LDA predicts that Sr2TiO4 in the Ruddlesden-Popper structure with potassium on strontium sites and tantalum on titanium sites (2 K and 2 Ta in 4 formula units) (lowest arrangement found, stress-free, space group P4mm, the ideal Ruddlesden-Popper cell's axes a ≤ b) (remark: not checked against measurements; functionals disagree on whether it's polar; the cell is polar, so this may be a frozen ferroelectric's response; its symmetry isn't settled; includes local shifts around the defects) has an ionic polarization P_ion (nominal charges) of 3.3 μC/cm2.
LDA predicts that BiAlO3 (perovskite) (R3c, stress-free, axes apc ≤ bpc ≤ cpc) (remark: not checked against measurements; the cell is polar, so this may be a frozen ferroelectric's response) has an ionic polarization P_ion (nominal charges) of 48.3 μC/cm2.
PBEsol gives the anatase polymorph of TiO2 doped substitutionally with 1 Bi (for Ti) and interstitially with 1 H per 8 formula units (stress-free P1 structure, lowest-energy arrangement identified, parent anatase axes, a ≤ b) (remark: not checked against measurements; the cell is polar, so this may be a frozen ferroelectric's response; includes local shifts around the defects) an ionic polarization P_ion (nominal charges) of 7.1 μC/cm2.
r2SCAN+rVV10 predicts that TiO2 in the rutile structure with Ti partially replaced by Y and P (1 and 1, respectively, in 8 formula units) (most stable of the configurations tested, unstressed P1 structure, axes as in ideal rutile with a ≤ b) (remark: not checked against measurements; the cell is polar, so this may be a frozen ferroelectric's response; undoped rutile TiO2 comes out much too soft; includes local shifts around the defects) has an ionic polarization P_ion (nominal charges) of 32.8 μC/cm2.
PBEsol gives a (001)-oriented anatase TiO2/ZrO2 superlattice (3 and 1 cation planes in turn, stress-free, space group C2, the ideal anatase cell's axes a ≤ b) (remark: not checked against measurements; the cell is polar, so this may be a frozen ferroelectric's response) an ionic polarization P_ion (nominal charges) of 4.2 μC/cm2.
LDA predicts that oxygen-deficient Mg-doped rutile TiO2 (1 Ti-site Mg and 1 O vacancy in 8 f.u.) (most stable ordering in the search, (110) layer under +2% equibiaxial strain, P1 phase, a ≤ b along the ideal rutile axes) (remark: not checked against measurements; for one orientation of the dopants; the cell is polar, so this may be a frozen ferroelectric's response; undoped rutile TiO2 comes out much too soft; includes local shifts around the defects) has an ionic polarization P_ion (nominal charges) of 16.8 μC/cm2.
LDA gives a (001) superlattice of perovskite SrTiO3 and BaZrO3 (1 and 1 cation planes in turn, stress-free, space group Pc, pseudocubic axes a ≤ b) (remark: not checked against measurements; the cell is polar, so this may be a frozen ferroelectric's response; omits the quantum motion that keeps real SrTiO3 non-polar) an ionic polarization P_ion (nominal charges) of 16.0 μC/cm2.
PBEsol predicts that anatase TiO2 with 1 Ca for Ti and 2 interstitial H in 8 formula units (lowest arrangement found, stress-free, space group P1, the ideal anatase cell's axes a ≤ b) (remark: not checked against measurements; the cell is polar, so this may be a frozen ferroelectric's response; includes local shifts around the defects) has an ionic polarization P_ion (nominal charges) of 7.6 μC/cm2.
LDA gives rutile-type TiO2 with 1 Hf substituted for Ti per 8 formula units ((110) film at +2% biaxial strain, space group Cm, the ideal rutile cell's axes a ≤ b) (remark: not checked against measurements; functionals disagree on whether it's polar; for one orientation of the dopants; the cell is polar, so this may be a frozen ferroelectric's response; its symmetry isn't settled; undoped rutile TiO2 comes out much too soft; includes local shifts around the defects) an ionic polarization P_ion (nominal charges) of 2.3 μC/cm2.
r2SCAN+rVV10 gives the 8-formula-unit SrTiO3 perovskite supercell with 1 Y substituted for Ti and 1 F for O (lowest-energy config. found, stress = 0, SG P1, pseudocubic a ≤ b ≤ c) (remark: not checked against measurements; the cell is polar, so this may be a frozen ferroelectric's response; omits the quantum motion that keeps real SrTiO3 non-polar; includes local shifts around the defects) an ionic polarization P_ion (nominal charges) of 19.2 μC/cm2.
PBEsol predicts that an anatase cell of 8 TiO2 units with 1 Y and 1 V occupying Ti positions (stress-free Cm phase, most stable arrangement tested, ideal anatase frame with a ≤ b) (remark: not checked against measurements; functionals give different space groups; the cell is polar, so this may be a frozen ferroelectric's response; includes local shifts around the defects) has an ionic polarization P_ion (nominal charges) of 7.0 μC/cm2.
r2SCAN+rVV10 predicts that TiO2 in the rutile structure with Ti partially replaced by Ga and P (1 and 1, respectively, in 8 formula units) (lowest-energy configuration in the search, zero-stress geometry, symmetry Cm, a ≤ b along the parent rutile axes) (remark: not checked against measurements; functionals give different space groups; the cell is polar, so this may be a frozen ferroelectric's response; undoped rutile TiO2 comes out much too soft; includes local shifts around the defects) has an ionic polarization P_ion (nominal charges) of 16.4 μC/cm2.
r2SCAN+rVV10 predicts that perovskite SrTiO3 ((110) film at -0.5% biaxial strain, space group Cm, pseudocubic axes a ≤ b) (remark: not checked against measurements; functionals disagree on whether it's polar; the cell is polar, so this may be a frozen ferroelectric's response; its symmetry isn't settled; omits the quantum motion that keeps real SrTiO3 non-polar) has an ionic polarization P_ion (nominal charges) of 4.5 μC/cm2.
LDA predicts that rutile-type TiO2 with 1 Si substituted for Ti per 8 formula units ((001)-oriented film under +2% biaxial strain, space group C2, axes of the ideal rutile cell with a ≤ b) (remark: not checked against measurements; functionals disagree on how polar it is; the cell is polar, so this may be a frozen ferroelectric's response; undoped rutile TiO2 comes out much too soft; includes local shifts around the defects) has an ionic polarization P_ion (nominal charges) of 2.0 μC/cm2.
r2SCAN+rVV10 predicts that rutile TiO2 ((100) film strained 25% of the way to the lattice of RuO2, space group Pnnm, the ideal rutile cell's axes) (remark: not checked against measurements; functionals disagree on whether it's polar; its symmetry isn't settled; undoped rutile TiO2 comes out much too soft) has an ionic polarization P_ion (nominal charges) of 0.0 μC/cm2.
PBEsol predicts that TiO2 in the rutile structure with Ti partially replaced by Al and Ta (1 and 1, respectively, in 8 formula units) (lowest-energy configuration found, (101) film coherently strained to SnO2, space group P1, ideal rutile axes) (remark: not checked against measurements; for one orientation of the dopants; the cell is polar, so this may be a frozen ferroelectric's response; undoped rutile TiO2 comes out much too soft; includes local shifts around the defects) has an ionic polarization P_ion (nominal charges) of 6.3 μC/cm2.
r2SCAN+rVV10 predicts that anatase TiO2 with 1 Zn for Ti and 1 O vacancy in 8 formula units (lowest arrangement found, stress-free, space group Cm, the ideal anatase cell's axes a ≤ b) (remark: not checked against measurements; an anion lies between two sites, so this means little; the cell is polar, so this may be a frozen ferroelectric's response; includes local shifts around the defects) has an ionic polarization P_ion (nominal charges) of 7.8 μC/cm2.
LDA gives a coherent rutile TiO2/HfO2 multilayer with periodic (101) stacking (layers alternately 1 and 1 cation planes thick, stress-free, space group Pc, axes in the ideal rutile setting) (remark: not checked against measurements; the cell is polar, so this may be a frozen ferroelectric's response; undoped rutile TiO2 comes out much too soft) an ionic polarization P_ion (nominal charges) of 13.0 μC/cm2.
r2SCAN+rVV10 gives TiO2 in the rutile structure with Ti partially replaced by Y and Mo (2 and 1, respectively, in 8 formula units) (stress-free Imm2 phase, lowest-energy configuration sampled, parent rutile axes ordered a ≤ b) (remark: not checked against measurements; the cell is polar, so this may be a frozen ferroelectric's response; undoped rutile TiO2 comes out much too soft; includes local shifts around the defects) an ionic polarization P_ion (nominal charges) of 16.0 μC/cm2.
PBEsol predicts that the 4-formula-unit SrTiO3 perovskite supercell with 1 La substituted for Sr and 1 Al for Ti (lowest-energy arrangement identified, (110) epitaxial film, biaxial misfit strain +2%, P1, apc ≤ bpc) (remark: not checked against measurements; functionals disagree on how polar it is; for one orientation of the dopants; the cell is polar, so this may be a frozen ferroelectric's response; omits the quantum motion that keeps real SrTiO3 non-polar; includes local shifts around the defects) has an ionic polarization P_ion (nominal charges) of 8.1 μC/cm2.
LDA predicts that CaTiO3 (perovskite) ((110) film clamped to the lattice of SrRuO3, space group Pna21, pseudocubic axes a ≤ b) (remark: not checked against measurements; the cell is polar, so this may be a frozen ferroelectric's response) has an ionic polarization P_ion (nominal charges) of 14.7 μC/cm2.
r2SCAN+rVV10 predicts that Ti-site co-substituted BaTiO3 perovskite (1 Y + 1 Nb, 8-f.u. cell) (most stable configuration found, fully relaxed, monoclinic Cm, pseudocubic a ≤ b ≤ c) (remark: not checked against measurements; the cell is polar, so this may be a frozen ferroelectric's response; includes local shifts around the defects) has an ionic polarization P_ion (nominal charges) of 25.1 μC/cm2.
PBEsol gives TiO2 in the rutile structure with Ti partially replaced by Ga and Ta (1 and 1, respectively, in 8 formula units) (lowest-energy configuration in the search, zero-stress geometry, symmetry Cm, a ≤ b along the parent rutile axes) (remark: not checked against measurements; the cell is polar, so this may be a frozen ferroelectric's response; undoped rutile TiO2 comes out much too soft; includes local shifts around the defects) an ionic polarization P_ion (nominal charges) of 6.6 μC/cm2.
PBEsol predicts that perovskite SrTiO3 ((001) film clamped to the lattice of CaRuO3, space group I4cm, pseudocubic axes a ≤ b) (remark: not checked against measurements; the cell is polar, so this may be a frozen ferroelectric's response; omits the quantum motion that keeps real SrTiO3 non-polar) has an ionic polarization P_ion (nominal charges) of 17.0 μC/cm2.